According to r2SCAN+rVV10, an isolated MgO(110) slab of 10 cation planes built from the B1 (Fm-3m) phase (at +2% biaxial strain, bare) (remark: not checked against measurements) has an in-plane stress along the cell's 3.02 Å edge (of the equally strained bulk crystal, positive if tensile) of 8.53 GPa, an in-plane stress perpendicular to the cell's 3.02 Å edge (of the equally strained bulk crystal, positive if tensile) of 6.94 GPa, an in-plane shear stress magnitude along the cell's 3.02 Å edge (of the equally strained bulk crystal) of 0.00 GPa, a surface stress along the cell's 3.02 Å edge (positive if tensile) of -5.22 N/m, a surface stress perpendicular to the cell's 3.02 Å edge (positive if tensile) of 6.35 N/m and a magnitude of the shear surface stress along the cell's 3.02 Å edge of 0.00 N/m.